Computed values

formula & space group & case & functional & remark & result \\
\hline
wurtzite beryllium oxide & - & As-on-O substitution, -1 charge state, 1 × 10²⁰ defects per cm³, excluding scattering by free carriers, isotropic average & r2SCAN + T-matrix and Boltzmann transport & this method missed its lab check on dopants that give free carriers; the defect's scattering is probably a little low; the change in the bonds probably reaches beyond the atoms calculated & lattice thermal conductivity at 300 K (with only the defect's force-constant change) 180 W/(m K) \\
the gas-phase dissociative electron attachment e⁻ + CrMe → Cr + CH3⁻ & - & - & CCSD(T)//ωB97X-D3(BJ) & not checked against measurements & thermochemical threshold energy at 0 K 1.93 eV \\
amorphous InGaZnO_x (In/Ga/Zn molar ratio 2/1/3) & - & O atom (bonded to 3 In and 1 Zn; 3.04 Å from the defect) at an O vacancy (charge +2; the missing O was bonded to 1 In and 2 Zn; nearest metals Zn at 2.2 Å, Zn at 2.3 Å, In at 2.4 Å, Zn at 3.1 Å and In at 3.1 Å) & r2SCAN & not checked against measurements; a learned potential made the glass; without the cell's charged background, about 0.2 eV higher per unit of positive charge; with the core hole its sign may differ & initial-state O 1s binding-energy shift (relative to its element's mean in the defect-free film) 0.64 eV; initial-state O 1s binding-energy shift (relative to the same atom without the defect) 0.75 eV \\
bond scission of adsorbed HCHO that gives HCO* and H* on molybdenum (321) & - & - & optB88-vdW//rev-vdW-DF2 & not checked against measurements & reaction energy (each species adsorbed separately) -0.40 eV \\
reaction of adsorbed Al(N(CH3)2) with adsorbed H to form adsorbed Al and adsorbed HN(CH3)2 on the Al/Ir-terminated IrAl(110) surface & - & - & rev-vdW-DF2 & the saddle has no imaginary mode on a rigid slab; the saddle is only one stage's, and another may be higher; DFT didn't follow the whole path & Al-N distance in the transition state (breaking bond) 2.95 Å; N-H distance in the transition state (forming bond) 1.03 Å; net Bader charge on the adsorbate in the transition state 1.11 e; zero-point correction to the forward barrier 0.14 eV \\
4H-silicon carbide & - & C on the Si site adjacent to a vacant Si site, 4H structure, net charge -1, Cs-symmetric geometry & r2SCAN & the ground state's spin is unsure & bond length C-C (the shortest at the defect) 1.575 Å; net spin moment 3 μB \\
amorphous InGaZnO4 (cooled at 270 K/ps) & - & O atom (bonded to 1 Ga and 2 Zn; 2.74 Å from the defect) at an O vacancy holding one H (charge +1; as H on metal; the missing O was bonded to 1 Ga and 3 Zn; nearest metals Ga at 1.8 Å, Zn at 2.1 Å, Zn at 2.3 Å, Zn at 2.8 Å and Zn at 2.9 Å) & r2SCAN & such values missed their lab check; a learned potential made the glass & quadrupole coupling C_Q of ¹⁷O 4.63 MHz; field-gradient asymmetry η 0.72 \\
otherwise H-terminated Si(110) & - & band of the Si-H stretch of SiH bonded to three Si (3 modes per cell) at the reacting site after the step SiH2Cl2(g) → SiHCl2* + H* (at two bonded surface atoms (bare Si and bare Si)), slab model with a cell area of 1.3 nm² & r2SCAN+rVV10 & the product may have lower forms & harmonic wavenumber of the band's lowest mode 2158 cm-1; harmonic wavenumber of the band's highest mode 2169 cm-1 \\
aluminum & Fm-3m & tin replacing aluminum at the intrinsic stacking fault on the (111) plane & r2SCAN (VASP) & - & relaxation volume (far from the fault) 10.8 Å³ \\
copper–osmium neutral-atom pair in isolation & - & lowest-energy electronic solution found & scalar-relativistic r2SCAN & - & energy of the next electron configuration found above the lowest (2 Å apart) 0.02 eV; energy of the next electron configuration found above the lowest (2.2 Å apart) 0.01 eV \\
bare Rh(111) facet & - & reaction Si2H6 → SiH3* + SiH3* (dissociative adsorption), 0.99 nm² simulation cell & rev-vdW-DF2//r2SCAN+rVV10 & not checked against measurements; its electronic state is in doubt; other bonds change too; r2SCAN+rVV10's magnetism here may be an artefact & reaction energy (from the separated reactants to the product) -5.77 eV \\
gas-phase protolysis Pt(CH3)3Cp + HCl → Pt(CH3)2CpCl + CH4 & - & - & transition-state theory with Eckart tunneling on r2SCAN-D4//ωB97X-D3(BJ) & the same calculation in ωB97M-V missed its lab check on rates & log10 of the rate constant in cm³ molecule⁻¹ s⁻¹ (100 °C, high-pressure limit) -30.1; log10 of the rate constant in cm³ molecule⁻¹ s⁻¹ (200 °C, high-pressure limit) -26.7; log10 of the rate constant in cm³ molecule⁻¹ s⁻¹ (300 °C, high-pressure limit) -24.5; log10 of the rate constant in cm³ molecule⁻¹ s⁻¹ (400 °C, high-pressure limit) -22.9 \\
PdSi & Pnma & 0.2 at.% excess Si & PBEsol + dilute-defect thermodynamics & the same calculation in r2SCAN missed its lab check on diffusion in compounds & effective activation energy at 300 °C of diffusion by the Pd vacancy, formation plus migration (along b) 1.71 eV; effective activation energy at 300 °C of diffusion by the Si vacancy, formation plus migration (along b) 2.71 eV; effective activation energy at 300 °C of diffusion by the Pd antisite-vacancy pair, formation plus migration (along b) 5.87 eV; effective activation energy at 300 °C of diffusion by the Pd interstitial, formation plus migration (along b) 4.19 eV; effective activation energy at 300 °C of diffusion by the Si interstitial, formation plus migration (along b) 2.58 eV \\
gas-phase reaction GeMe3Et → GeMe2Et + Me & - & - & a collision-limit estimate on ωB97M(2)//PBE0-D3(BJ) & not checked against measurements & log10 of an upper bound on the high-pressure rate constant in s⁻¹ (200 °C) -19.1; log10 of an upper bound on the high-pressure rate constant in s⁻¹ (300 °C) -12.5; log10 of an upper bound on the high-pressure rate constant in s⁻¹ (400 °C) -7.9 \\
YAgSn & P63mc & r2SCAN structure & HSE06 & - & mean Fermi velocity 6.26 ×10⁵ m/s \\
Cu & Fm-3m & intrinsic stacking fault on (111), under 3% tensile strain along the plane's normal, counting the work against that constant stress & r2SCAN & not checked against measurements & fault energy 40.6 mJ/m² \\
hydroxylated monoclinic HfO2(-111), with 2.3 terminal OH and 2.3 bridging OH per nm² & - & surface Hf atom (bonded to 6 O and H; 1.9 Å below the adsorbate-free surface's top heavy atom) beside intact adsorbed B2H6, coverage 0.76 per nm² & r2SCAN on r2SCAN+rVV10 geometries & at best metastable, as a reacted form is lower & Bader charge of Hf (ground state) 2.62 e; Bader charge of Hf (with the core hole, counting its charge) 2.75 e \\
the (30-32)[1-210] symmetric tilt grain boundary in hcp Zr & - & - & r2SCAN & this method missed its lab check; a lower structure may exist; may depend on the cell's size & grain boundary energy 0.545 J/m²; excess volume per area -0.01 Å \\
O-vacancy defect with NH added, near the a-SiO2/a-InGaZnO4 heterointerface & - & a-InGaZnO4 side of interface 1, d = 1.3 Å & HSE06 & one site in one model; shallow levels aren't counted; the passivant doesn't stay bonded at the defect; includes a wider rearrangement of the stack & stable charge with the Fermi level at the VBM of amorphous InGaZnO4 4 e; stable charge with the Fermi level at the CBM of amorphous InGaZnO4 0.00 e \\
gas-phase dissociative ionization e⁻ + SiF3(NMe2) → SiF3⁺ + NMe2 + 2 e⁻ & - & - & ωB97M-V//ωB97X-D3(BJ) & not checked against measurements & thermochemical threshold energy at 0 K 13.58 eV \\
amorphous InGaZnO_x (In/Ga/Zn molar ratio 4/1/1) & - & In atom (bonded to 6 O; to 5 O without the defect; 3.98 Å from the defect) at an O vacancy holding two H (charge 0; as two H on metals; the missing O was bonded to 4 In; nearest metals In at 2.2 Å, In at 2.2 Å, In at 2.2 Å, In at 2.3 Å and In at 3.7 Å) & LAK on r2SCAN geometries & such values missed their lab check, which had only other elements; a learned potential made the glass; includes a lasting rearrangement of the glass & quadrupole coupling C_Q of ¹¹⁵In -178 MHz \\
gas-phase reaction PH2(vinyl) → PH + C2H4 & - & - & ωB97M(2)//PBE0-D3(BJ) & not checked against measurements & reaction enthalpy at 298 K 201.4 kJ/mol \\
Co (0001), bare & - & reaction Ru(tmm)(CO)3 → Ru(tmm)(CO)2* + CO* (Ru(tmm)(CO)3 = tricarbonyl(trimethylenemethane)ruthenium) at a full inhibitor layer of acetic acid (bound by AcOH → C2H3O2* + ½ H2; 6.8 per nm²), 1.47 nm² supercell, gas pressure 10 Pa & transition-state theory on rev-vdW-DF2//r2SCAN+rVV10 & not checked against measurements; a structure isn't fully relaxed; a surface atom is drawn up, over an unknown barrier; from a constrained structure, not a true saddle; the inhibitors move aside, over an unknown barrier; with estimated vibrations & log10 of the rate constant of the reaction from the adsorbed state in s⁻¹ (250 °C) -19.8 \\
electron-induced loss of a singly charged oxygen cation from gas-phase BOCl leaving neutral BCl and 2 free electrons & - & - & PBE0-D3(BJ)//ωB97X-D3(BJ) & not checked against measurements & thermochemical threshold energy at 0 K 22.07 eV \\
interstitial Cl in amorphous In-Ga-Zn oxide (In:Ga:Zn = 1:3:2) & - & at a site where it rests at charge -1 as a chloride ion, with Cl bonded to Ga at 2.52 Å, Ga at 2.59 Å, Zn at 2.67 Å, Fermi level at the conduction band minimum, against ½Cl2 & HSE06 (relaxed in HSE06) & a learned potential made the glass; not checked against measurements; one site in one model & formation energy (charge -1) -0.87 eV \\
single Sn-for-Pd substitution in the uppermost atomic plane of Pd(111) & - & - & BEEF-vdW on rescaled rev-vdW-DF2 geometries & the same calculation in rev-vdW-DF2 missed its lab check on pure metals & substitution energy (Sn taken from solid α-Sn, Pd returned to solid Pd) -2.52 eV; segregation energy (from the like site 4.5 Å deep, negative if this site is favored) -0.26 eV \\
Σ57 (445)[1-10] symmetric tilt grain boundary in fcc Ir & - & - & r2SCAN + Landauer transport & this method missed its lab check & specific resistance 0.397 fΩ m²; mean electron reflection probability 43.1 %; Landauer conductance per area 1.086 ×10¹⁵ S/m² \\
ordered Hf0.5Zr0.5O2 & Pc & N-on-O substitution adjacent to a Si-on-Hf substitution, alloy with ordered site occupancies, energetically preferred defect structure taken separately for each charge & r2SCAN & not checked against measurements & lowest principal value of the elastic dipole (positive if it expands the crystal) (charge -1, Fermi level at the valence band top) 8.6 eV; middle principal value of the elastic dipole (positive if it expands the crystal) (charge -1, Fermi level at the valence band top) 10.5 eV; highest principal value of the elastic dipole (positive if it expands the crystal) (charge -1, Fermi level at the valence band top) 14.9 eV \\
gas-phase dissociation RhCp(NMe3)⁺ → RhCp + NMe3⁺ & - & - & ωB97M-V//ωB97X-D3(BJ) & not checked against measurements & dissociation energy at 0 K 3.33 eV \\
gas-phase dissociative electron attachment e⁻ + EtC≡CEt → CH3CH2CC + C2H5⁻ & - & parent molecule: 3-hexyne & r2SCAN-D4//ωB97X-D3(BJ) & not checked against measurements & thermochemical threshold energy at 0 K 5.45 eV \\
Ru (0001), bare & - & reaction AlMe3 → C3H8Al* + H* (by C-H scission; AlMe3 = trimethylaluminium) at a full inhibitor layer of acetic acid (bound by AcOH → C2H3O2* + ½ H2; 7.6 per nm²), 1.57 nm² supercell, gas pressure 10 Pa & transition-state theory on r2SCAN+rVV10 & not checked against measurements; from a constrained structure, not a true saddle; the inhibitors move aside, over an unknown barrier; with estimated vibrations & log10 of the prefactor of the reaction from the adsorbed state in s⁻¹ (250 °C) 13.1; log10 of the rate constant of the reaction from the adsorbed state in s⁻¹ (250 °C) -16.6 \\
W (110), bare & - & reaction [C3H7O]* + Mo(CO)6 → [C3H7O]Mo(CO)5* + CO at a full inhibitor layer of isopropanol (bound by iPrOH → C3H7O* + ½ H2; 4.0 per nm²), less one molecule per cell,, 1.48 nm² periodic slab model & r2SCAN+rVV10 & not checked against measurements; the top may be a constrained point on the way into the layer & transition-state energy (relative to the separated reactants) 0.29 eV \\